First-principles data

EAM (force field) run on L12 Cu3Ag (Pm-3m), +2% biaxial strain in the (001) plane finished: lowest ω_opt(Γ) (< 0 if imaginary) = 116.1 cm⁻¹
PET-OMAD-S (machine-learned potential) run on tetragonal WPdGe (#129) finished: lowest ω_opt(Γ) (< 0 if imaginary) = 74.46 cm⁻¹
r²SCAN run on anti-Ruddlesden-Popper Sr4Sb2O (#139) finished: lowest ω_opt(Γ) (< 0 if imaginary) = -28.73 cm⁻¹
BLYP+U run on ReO3-type molybdenum(VI) oxide (#221), fixed ReO3 cell finished: lowest ω_opt(Γ) (< 0 if imaginary) = -373.6 cm⁻¹
GGA-PBEsol run on trigonal TaMoN2 (#164) finished: lowest ω_opt(Γ) (< 0 if imaginary) = 171.3 cm⁻¹
PET-OMat-S (machine-learned potential) run on MnCoAs (P4/nmm) finished: lowest ω_opt(Γ) (< 0 if imaginary) = 111.1 cm⁻¹
PET-OMat-S (machine-learned potential) run on ZrTiSe4, 2D sheet, under an in-plane biaxial strain of -0.8% finished: lowest ω_opt(Γ) (< 0 if imaginary) = -73.59 cm⁻¹
GGA-PBEsol run on MoSSe, 2D sheet, under an in-plane biaxial strain of -1% finished: lowest ω_opt(Γ) (< 0 if imaginary) = 133.3 cm⁻¹
GGA-PBEsol run on D022 MoAl3 finished: lowest ω_opt(Γ) (< 0 if imaginary) = 197.8 cm⁻¹
SevenNet-0 (machine-learned potential) run on trigonal GaBP2 (#156), +1% (0001) biaxial strain finished: lowest ω_opt(Γ) (< 0 if imaginary) = 136.9 cm⁻¹
SevenNet-l3i5+D3(BJ) (machine-learned potential) run on trigonal Cd5HgZn2Se8 (#156) finished: lowest ω_opt(Γ) (< 0 if imaginary) = 14.49 cm⁻¹
GGA-PBE run on trigonal Li2F (#164), fixed Ag2F cell finished: lowest ω_opt(Γ) (< 0 if imaginary) = 77.09 cm⁻¹
PET-MAD-S 1.6+D3(BJ) (machine-learned potential) run on cubic Li2CuSb (#216) finished: lowest ω_opt(Γ) (< 0 if imaginary) = 135.9 cm⁻¹
PET-OMat-S (machine-learned potential) run on orthorhombic CSi9 (#44) finished: lowest ω_opt(Γ) (< 0 if imaginary) = 118.2 cm⁻¹
MACE-MPA-0 (machine-learned potential) run on ScTaO4 (Cmc21) finished: lowest ω_opt(Γ) (< 0 if imaginary) = 60.93 cm⁻¹
MACE-MPA-0 (machine-learned potential) run on SnNbGe2 (P-4m2) finished: lowest ω_opt(Γ) (< 0 if imaginary) = 20.70 cm⁻¹
r²SCAN run on Ta3Mo3N4 (P4mm), -0.5% uniaxial strain along [110] finished: lowest ω_opt(Γ) (< 0 if imaginary) = 74.24 cm⁻¹
Stillinger-Weber (force field) run on trigonal Cd3SSeTe (#156) finished: lowest ω_opt(Γ) (< 0 if imaginary) = 54.05 cm⁻¹
GGA-PBEsol run on fluorite cadmium(II) fluoride (#225) finished: lowest ω_opt(Γ) (< 0 if imaginary) = 223.2 cm⁻¹, average high-frequency dielectric constant = 2.867, orientationally averaged refractive index in the long-wavelength limit = 1.693, Δn (ne − no) = 0.000; vs experimental value: electronic permittivity 2.4 (fluorite), refractive index 1.56 (C1 (fluorite), at 589 nm)
GGA-PBEsol run on hexagonal ScInN2 (#187), under uniaxial strain of +3.6% in the [0001] direction, other dimensions fixed finished: lowest ω_opt(Γ) (< 0 if imaginary) = -113.8 cm⁻¹
PET-OMat-S (machine-learned potential) run on Mg4As2S (P-6m2) finished: lowest ω_opt(Γ) (< 0 if imaginary) = 37.14 cm⁻¹
MACE-MPA-0+D3(BJ) (machine-learned potential) run on tetragonal AgAuRe2O8 (#82) (remark: doubtful: it relaxed to a cell whose proportions differ from the given one's by over 8%) finished: lowest ω_opt(Γ) (< 0 if imaginary) = 43.05 cm⁻¹
PET-OMat-S+D3(BJ) (machine-learned potential) run on wurtzite ZnS (P63mc), +1.5% uniaxial strain along [0001] finished: lowest ω_opt(Γ) (< 0 if imaginary) = 71.61 cm⁻¹
GGA-PBE run on B2 MgAu (#221), +3% (111) biaxial strain finished: lowest ω_opt(Γ) (< 0 if imaginary) = 153.1 cm⁻¹
MACE-MPA-0 (machine-learned potential) run on hexagonal Na6CS (#187) finished: lowest ω_opt(Γ) (< 0 if imaginary) = 54.32 cm⁻¹
PET-MAD-S 1.6 (machine-learned potential) run on rhombohedral YGa4N5 (#166) finished: lowest ω_opt(Γ) (< 0 if imaginary) = 81.61 cm⁻¹
GGA-PBEsol run on wurtzite zinc(II) selenide finished: lowest ω_opt(Γ) (< 0 if imaginary) = 53.26 cm⁻¹
MACE-MPA-0 (machine-learned potential) run on rhombohedral CdZnGe2O6 (#146) finished: lowest ω_opt(Γ) (< 0 if imaginary) = 85.40 cm⁻¹
GGA-PBE run on LiBTe2 (R3m) finished: lowest ω_opt(Γ) (< 0 if imaginary) = 26.65 cm⁻¹
MACE-MPA-0+D3(BJ) (machine-learned potential) run on tetragonal Sr2InSbO6 (#123) finished: lowest ω_opt(Γ) (< 0 if imaginary) = 39.58 cm⁻¹
PET-OMat-S (machine-learned potential) run on orthorhombic BaTiSe2H2 (#25) finished: lowest ω_opt(Γ) (< 0 if imaginary) = 79.08 cm⁻¹
PET-OMat-S (machine-learned potential) run on chalcopyrite zinc germanium arsenide, +1% uniaxial deformation along [001] finished: lowest ω_opt(Γ) (< 0 if imaginary) = 70.69 cm⁻¹